## rutile SnO2 (space group P42/mnm), interstitial Al
HSE06 hybrid DFT results
distance from the Al atom to its nearest neighbour, O (charge +3): 1.79 Å

## α-TeO2 (space group P4_12_12, tetragonal), Al(i) defect
HSE06 hybrid DFT results
remark: this charge state isn't settled
distance from the Al atom to its nearest neighbour, O (charge +3): 1.74 Å
distance from the Al atom to its nearest neighbour, O (charge +1): 1.73 Å

## ZrO2 (space group P4_2/nmc, tetragonal), Al(Zr) defect
r2SCAN meta-GGA results
remark: this charge state isn't settled
distance from the Al atom to its nearest neighbour, O (charge +3): 1.81 Å
displacement of the Al atom from the lattice site (charge +3): 0.76 Å
distance from the Al atom to its nearest neighbour, O (charge +2): 1.80 Å
displacement of the Al atom from the lattice site (charge +2): 0.68 Å
distance from the Al atom to its nearest neighbour, O (charge +1): 1.82 Å
displacement of the Al atom from the lattice site (charge +1): 0.54 Å

## rhombohedral BaTiO3 (space group R3m, rhombohedral), Al(Ba) defect
r2SCAN meta-GGA results
remark: this charge state isn't settled
distance from the Al atom to its nearest neighbour, O (charge 0): 1.82 Å
displacement of the Al atom from the lattice site (charge 0): 1.38 Å